[r²SCAN] regular Ga-O bond near the a-HfO2/a-InGa3Zn2O8 interface, 2.2 Å into the amorphous InGa3Zn2O8 from interface 1, total charge 0, reaction: Ga-O + HF → Ga-F + H-O (remark: one path at one site in one model; the bonds that change differ from those named; an end point may not be fully relaxed; the path dips below its start; not checked against measurements): IS energy referenced to the separated reactants, neutral site and gas-phase HF = -0.30 eV
[HISS] regular Hf-O bond near the a-HfO2/a-InGaZn4O7 interface, 1.7 Å into the amorphous HfO2 from interface 2, total charge 0, reaction: among the atoms of Hf-O + HF, a step that breaks In-F, Zn-F, Hf-O, Hf-O and O-H and forms Zn-O, O-H, Hf-F and Hf-F (remark: one path at one site in one model; not checked against measurements): IS energy referenced to the separated reactants, neutral site and gas-phase HF = -0.44 eV, energy of the final state with respect to the neutral site plus free HF = 0.60 eV
[HSE] regular Si-Si bond near the SiO2/Si(001) interface (model 3), 1.6 Å into the Si from interface 1, total charge 0, reaction: Si-Si + HF → Si-F + H-Si (remark: one path at one site in one model; an end point may not be fully relaxed; not checked against measurements): IS energy referenced to the separated reactants, neutral site and gas-phase HF = 0.01 eV, saddle-point energy relative to the neutral site and HF at infinite separation = 1.91 eV, energy of the final state with respect to the neutral site plus free HF = -0.13 eV
[r2SCAN+rVV10] regular Al-O bond near the interface of Al2O3 on Ga-terminated GaAs(001), 1.2 Å into the amorphous Al2O3 from interface 1, the upper cation-terminated (001) face of GaAs against Al2O3, total charge 0, reaction: Al-O + HF → Al-F + H-O (remark: one path at one site in one model; the bonds that change differ from those named; may include a change elsewhere in the stack; the start is hardly a minimum; not checked against measurements): IS energy referenced to the separated reactants, neutral site and gas-phase HF = 0.42 eV
[HSE] regular Al-O bond near the interface of Al2O3 on GaN(0001), 1.6 Å into the amorphous Al2O3 from interface 1, the Ga face, (0001), of GaN against Al2O3, total charge 0, reaction: among the atoms of Al-O + HF, a step that breaks O-Al, Al-O and O-Al and forms Ga-O, O-Al, O-Al, O-Al, Al-O and Al-F (remark: one path at one site in one model; not checked against measurements): IS energy referenced to the separated reactants, neutral site and gas-phase HF = 0.43 eV, energy of the final state with respect to the neutral site plus free HF = 0.17 eV
[RPBE] regular Si-O bond near the interface of Si4O5N2 on Si(001), 0.7 Å into the Si from interface 1, total charge 0, reaction: Si-O + HF → Si-F + H-O (remark: one path at one site in one model; not checked against measurements): IS energy referenced to the separated reactants, neutral site and gas-phase HF = 1.02 eV, saddle-point energy relative to the neutral site and HF at infinite separation = 1.42 eV, energy of the final state with respect to the neutral site plus free HF = 0.13 eV
[RPBE] O vacancy near the interfaces of HfO2 over SiO2 on Si(001), 0.3 Å into the Si from interface 1, the upper (001) face of Si against SiO2, total charge 0, reaction: Si-Si + HF → Si-F + H-Si (remark: one path at one site in one model; not checked against measurements): IS energy referenced to the separated reactants, neutral site and gas-phase HF = 0.82 eV, saddle-point energy relative to the neutral site and HF at infinite separation = 1.90 eV, energy of the final state with respect to the neutral site plus free HF = 0.34 eV
[RPBE] a regular Hf-O bond near the interface of amorphous HfO2 on amorphous In2O3, 2.0 Å into the amorphous HfO2 from interface 1, total charge 0, reaction: among the atoms of Hf-O + HF, a step that breaks In-O, In-O, In-O, In-O, In-O, Hf-O, Hf-O, Hf-F, Hf-O, Hf-O and Hf-F and forms In-O, In-O, In-O, In-O, Hf-O, Hf-O, Hf-F, Hf-F, Hf-O and Hf-O (remark: one path at one site in one model; may include a change elsewhere in the stack; not checked against measurements): IS energy referenced to the separated reactants, neutral site and gas-phase HF = 0.10 eV, energy of the final state with respect to the neutral site plus free HF = 0.51 eV